First-principles data

compound & system & theory & nearest-neighbor distance from the molecule's C to surface Ru [Å] & shortest Ru–Ru distance between the molecule and the surface [Å] & z-position of the precursor Ru relative to the top heavy atom of the undisturbed layer [Å] & net molecular charge in the adsorbed state (Bader partitioning) [e] \\
\hline
clean Ru(0001) & bis(cyclopentadienyl)ruthenium adsorbed on a full inhibitor layer of aniline (bound by aniline → C6H6N* + ½ H2; 1.9 per nm²), less one molecule per cell,, surface cell area 1.57 nm² & r2SCAN+rVV10 & 2.15 & 2.56 & 0.1 & -0.45 \\